Calculated properties

With mBEEF, we obtain for HgAsAlSeTe3 (P1) an electron band mass of 0.39 m_e.
With DFT-LDA, we obtain for MgPbSSe (P-6m2) (remark: doubtful) an electron band mass of 0.72 m_e.
With r²SCAN, we obtain for Zn₃Be₃Se₅Te (P3m1) an electron band mass of 0.18 m_e.
With TASK, we obtain for Sn₅ZnS₃Se₃ (R3) an electron band mass of 0.64 m_e.
With PBEsol+SOC, we obtain for ScSeCl (F4̄3m) an electron band mass of 1.32 m_e.
Calculations on HfPtO₄ (I4₁md) with SG4 yield an electron band mass of 0.99 m_e.
Calculations on Rb₃CrO₃F₃ (R3) with GGA-PBEsol yield an electron band mass of 2.98 m_e.
Calculations on Cu₄TiTe₄ (I4̄2m) with GGA-PBEsol yield an electron band mass of 0.80 m_e.
With r²SCAN, we obtain for TiGeO4 (I-4m2) (+2.4% biaxial strain in the (001) plane) (remark: doubtful) an electron band mass of 1.10 m_e.
With GGA-PBEsol, we obtain for Mg₃CdZn₂Se₆ (P3m1) an electron band mass of 0.13 m_e.
Calculations on NaKInGaF6 (F-43m) with DFT-LDA yield an electron band mass of 0.65 m_e.
With GGA-PBEsol, we obtain for NaK2F3 (I4/mmm) an electron band mass of 0.56 m_e.
Calculations on Li₂BaTiO₄ (I4̄2m) with GGA-PBEsol yield an electron band mass of 1.56 m_e.
With r²SCAN, we obtain for Mg₂Si₂GeO₈ (C2) an electron band mass of 0.44 m_e.
Calculations on MgPbAsP (I2₁2₁2₁) with r²SCAN+D3(BJ) yield an electron band mass of 0.06 m_e.
Calculations on Ca₂MgS₃ (P3̄m1) with GGA-PBEsol yield an electron band mass of 0.43 m_e.
Calculations on Na₂Ga₂O₂SSe (Pm) with DFT-LDA yield an electron band mass of 0.24 m_e.
Calculations on BiAsTe₃ (P2₁/m) with BLYP+D3 yield an electron band mass of 0.15 m_e.
With WC, we obtain for Mg₂AlGa₃O₈ (Cm) an electron band mass of 0.29 m_e.
With GGA-PBEsol, we obtain for RbMgSbCl6 (P312) an electron band mass of 1.25 m_e.
Calculations on RbLiGeF₆ (P312) with AM05 yield an electron band mass of 0.70 m_e.
With HSE12s, we obtain for Cd₃MnSe₄ (R3m) (remark: not the ground state) an electron band mass of 0.12 m_e.
Calculations on NaLi₃HfS₄ (P4̄3m) with r²SCAN+D3(BJ) yield an electron band mass of 1.06 m_e.
Calculations on NiCd₃O₄ (Pmmm) with HSE12s yield an electron band mass of 0.22 m_e.
With HSE, we obtain for AuCuInGaTe₄ (I4̄) an electron band mass of 0.06 m_e.
Calculations on BeAu₂SnS₄ (I4̄) with r²SCAN yield an electron band mass of 0.09 m_e.
With HISS, we obtain for Li₂BeSiTe₄ (I4̄) an electron band mass of 0.57 m_e.
With r²SCAN+rVV10, we obtain for Pb4AtI7 (Cm) an electron band mass of 0.33 m_e.
Calculations on InC₃O₆H₃ (R3m) with DFT-LDA yield an electron band mass of 0.58 m_e.
With r²SCAN, we obtain for ZnHg2SSe2 (Cmc21) (remark: doubtful: the gap is so narrow that the bands may be inverted) an electron band mass of 0.04 m_e.
With OFR2, we obtain for ScInPbI₆ (P312) an electron band mass of 2.54 m_e.
With r²SCAN, we obtain for AlB₃P₃As (Pm) an electron band mass of 0.35 m_e.